DFT results

With DD-RSH-CAM, we obtain for a Sc dopant on a Zn site in ordered Mg0.125Zn0.875Se (F-43m) (ordered alloy, Wyckoff position 4b, coordinated by 4 Se at an average distance of 2.47 Å) (remark: this method missed its lab check on levels) a zero phonon line (hole capture at charge 0) of 2.94 eV, a relaxation energy (hole capture at charge 0) of 0.30 eV, a mean phonon energy (hole capture at charge 0) of 26 meV, a lower bound on the Huang Rhys factor (hole capture at charge 0) of 11.7, a classical barrier to nonradiative capture (hole capture at charge 0) of 5.79 eV and an emission peak if radiative (hole capture at charge 0) of 2.64 eV. Calculations on interstitial Mg in ZrSiO4 (I41/amd) with DD-RSH-CAM (remark: the carriers may be the host's own; a lower state may be missing; this method missed its lab check on levels) yield a zero phonon line (hole capture at charge +1) of 6.16 eV, a relaxation energy (hole capture at charge +1) of 1.07 eV, a mean phonon energy (hole capture at charge +1) of 89 meV, a lower bound on the Huang Rhys factor (hole capture at charge +1) of 12.0, a classical barrier to nonradiative capture (hole capture at charge +1) of 6.01 eV and an emission peak if radiative (hole capture at charge +1) of 5.08 eV. Calculations on W at an interstitial site in ordered In0.25Al0.75As (P-43m) (alloy with ordered site occupancies) with DD-RSH-CAM (remark: a lower state may be missing; this method missed its lab check on levels) yield a zero phonon line (hole capture at charge 0) of 1.18 eV, a relaxation energy (hole capture at charge 0) of 0.16 eV, a mean phonon energy (hole capture at charge 0) of 35 meV, a lower bound on the Huang Rhys factor (hole capture at charge 0) of 4.6, a classical barrier to nonradiative capture (hole capture at charge 0) of 1.63 eV and an emission peak if radiative (hole capture at charge 0) of 1.02 eV. Calculations on a Hf dopant on an Al site in ordered Ga0.75Al0.25P (P-43m) (alloy with ordered site occupancies) with r2SCAN with HSE06 band edges (remark: this method missed its lab check on levels) yield a zero phonon line (hole capture at charge 0) of 1.68 eV, a relaxation energy (hole capture at charge 0) of 0.07 eV and an emission width at 300 K (hole capture at charge 0) of 0.15 eV. With DD-RSH-CAM, we obtain for a Co dopant on a Si site in Si2CN4 (Aea2) (remark: this method missed its lab check on levels) a zero phonon line (electron capture at charge -1) of 3.93 eV, a relaxation energy (electron capture at charge -1) of 0.84 eV, a mean phonon energy (electron capture at charge -1) of 126 meV, a lower bound on the Huang Rhys factor (electron capture at charge -1) of 6.7, a classical barrier to nonradiative capture (electron capture at charge -1) of 2.87 eV and an emission peak if radiative (electron capture at charge -1) of 3.10 eV. With r2SCAN with HSE06 band edges, we obtain for Ag at an interstitial site in rutile MgF2 (P4_2/mnm) (remark: a lower state may be missing; an unsure finite-size correction; the guest may have taken a host atom's site) a zero phonon line (electron capture at charge +2) of 7.16 eV, a relaxation energy (electron capture at charge +2) of 1.87 eV, a mean phonon energy (electron capture at charge +2) of 58 meV, a lower bound on the Huang Rhys factor (electron capture at charge +2) of 32.2, a classical barrier to nonradiative capture (electron capture at charge +2) of 3.76 eV and an emission width at 300 K (electron capture at charge +2) of 0.86 eV. With DD-RSH-CAM, we obtain for a B dopant on a Sn site in inverse spinel Zn2SnO4 (P4_122) (remark: this method missed its lab check on levels) a zero phonon line (electron capture at charge 0) of 2.18 eV, a relaxation energy (electron capture at charge 0) of 1.38 eV, a mean phonon energy (electron capture at charge 0) of 49 meV, a lower bound on the Huang Rhys factor (electron capture at charge 0) of 28.3, a classical barrier to nonradiative capture (electron capture at charge 0) of 0.12 eV and an emission peak if radiative (electron capture at charge 0) of 0.80 eV. Calculations on Bi on Mg's site in Mg3CdTe4 (P-43m) (an ordered alloy) with DD-RSH-CAM yield a zero phonon line (hole capture at charge 0) of 2.17 eV, a relaxation energy (hole capture at charge 0) of 0.83 eV, a mean phonon energy (hole capture at charge 0) of 12 meV, a lower bound on the Huang Rhys factor (hole capture at charge 0) of 67.7, a classical barrier to nonradiative capture (hole capture at charge 0) of 0.54 eV and an emission peak if radiative (hole capture at charge 0) of 1.34 eV. With DD-RSH-CAM, we obtain for a Ni dopant on an Al site in ordered In0.25Al0.75P (P-43m) (alloy with ordered site occupancies) (remark: this method missed its lab check on levels) a zero phonon line (electron capture at charge 0) of 2.17 eV, a relaxation energy (electron capture at charge 0) of 0.17 eV, a mean phonon energy (electron capture at charge 0) of 35 meV, a lower bound on the Huang Rhys factor (electron capture at charge 0) of 4.8, a classical barrier to nonradiative capture (electron capture at charge 0) of 5.97 eV and an emission peak if radiative (electron capture at charge 0) of 2.00 eV. Calculations on a Ca dopant on a Si site in zinc-blende Ge0.5Si0.5 with HSE (remark: a charge may not be stable) yield a zero phonon line (hole capture at charge -2) of 0.62 eV. With HSE, we obtain for a Mn dopant on a B site in cubic BN (remark: this method missed its lab check on levels) a zero phonon line (electron capture at charge 0) of 2.91 eV, a relaxation energy (electron capture at charge 0) of 0.61 eV, a mean phonon energy (electron capture at charge 0) of 131 meV, a lower bound on the Huang Rhys factor (electron capture at charge 0) of 4.6, a classical barrier to nonradiative capture (electron capture at charge 0) of 2.19 eV and an emission peak if radiative (electron capture at charge 0) of 2.30 eV. With DD-RSH-CAM, we obtain for a Pt dopant on a Zn site in ordered Mg0.25Zn0.75Se (P-43m) (alloy with ordered site occupancies) a zero phonon line (hole capture at charge -1) of 2.01 eV, a relaxation energy (hole capture at charge -1) of 0.81 eV, a mean phonon energy (hole capture at charge -1) of 17 meV, a lower bound on the Huang Rhys factor (hole capture at charge -1) of 48.1, a classical barrier to nonradiative capture (hole capture at charge -1) of 0.44 eV and an emission peak if radiative (hole capture at charge -1) of 1.20 eV. With r2SCAN with HSE06 band edges, we obtain for a Pb dopant on an Al site in ordered In0.5Al0.5P (P-4m2) (remark: this method missed its lab check on levels) a zero phonon line (hole capture at charge 0) of 1.38 eV, a relaxation energy (hole capture at charge 0) of 0.24 eV, a mean phonon energy (hole capture at charge 0) of 34 meV, a lower bound on the Huang Rhys factor (hole capture at charge 0) of 7.1, a classical barrier to nonradiative capture (hole capture at charge 0) of 1.36 eV and an emission width at 300 K (hole capture at charge 0) of 0.28 eV. With r2SCAN with HSE06 band edges, we obtain for Co at an interstitial site in ordered Ga0.25Al0.75P (P-43m) (alloy with ordered site occupancies) (remark: a lower state may be missing) a zero phonon line (hole capture at charge 0) of 1.69 eV, a relaxation energy (hole capture at charge 0) of 0.34 eV and an emission width at 300 K (hole capture at charge 0) of 0.32 eV. Calculations on Ag at an interstitial site in cubic SrTiO3 (Pm-3m) with HSE (remark: a lower state may be missing; this method missed its lab check on levels) yield a zero phonon line (electron capture at charge +2) of 1.70 eV, a relaxation energy (electron capture at charge +2) of 1.28 eV, a mean phonon energy (electron capture at charge +2) of 72 meV, a lower bound on the Huang Rhys factor (electron capture at charge +2) of 17.7 and a classical barrier to nonradiative capture (electron capture at charge +2) of 0.03 eV. Calculations on Ru at an interstitial site in rhombohedral LaAlO3 (R-3c) with HSE (remark: a lower state may be missing; this method missed its lab check on levels) yield a zero phonon line (hole capture at charge 0) of 2.95 eV, a relaxation energy (hole capture at charge 0) of 0.93 eV, a mean phonon energy (hole capture at charge 0) of 74 meV, a lower bound on the Huang Rhys factor (hole capture at charge 0) of 12.5, a classical barrier to nonradiative capture (hole capture at charge 0) of 1.11 eV and an emission peak if radiative (hole capture at charge 0) of 2.03 eV.